Simulation summary

| Crystal | Symmetry | System | Functional | Remark | Result |
|---|---|---|---|---|---|
| scandium iridium silicide (Sc3IrSi3) | C2/m, No. 12 | - | DFT (r2SCAN) | - | calculated density 5.61 g/cm³; energy relative to competing phases 37 meV atom⁻¹; cohesive energy per atom 5.75 eV per atom; DOS at the Fermi level 0.45 per eV per atom |
| silver rhodium sulfide (AgRhS2) | P21/m, No. 11 | - | DFT (r2SCAN) | - | computed band gap Eg 0.9 eV |
| lutetium manganese aluminum germanide (LuMn6AlGe5) | P6mm, No. 183 | - | DFT (r2SCAN) | the magnetic order is undecided | magnetization M 0.0 Bohr magnetons per atom |
| scandium iron silicide (ScFe3Si2) | Pmmn, No. 59 | - | DFT (r2SCAN) | - | cell volume per atom 14 Å³/atom |
| Sr2ScF7 | P21/c | (130) surface | DFT (r2SCAN) | - | surface energy 0.5 J/m² |
| antiperovskite La3InC | - | - | DFT (r2SCAN) | - | intermediate-to-maximum principal plasma frequency ratio 1; planar-surface αs 50 %; daylight transmittance at a film thickness of 200 nm 0.00 %; plasmonic figure of merit −ε′/ε″ at 555 nm 0.13; spectral reflectance at 555 nm 50 %; reflectivity difference ΔR between polarisations at λ = 555 nm 0 points |
| Cs2HgSiTe4 | I-42m, No. 121 | - | r²SCANh | - | cell volume per atom 39 Å³/atom |
| Y2O2(O2) | C2/m, No. 12 | - | a fit to the RPA's screening (on r²SCAN's bands) | - | inverse screening length 1.46 Å⁻¹ |